{"compound": "monoclinic KNbO2", "space_group": "No. 8", "method": "r2SCAN", "shear elastic modulus [GPa]": 76, "elastic modulus (E) [GPa]": 188}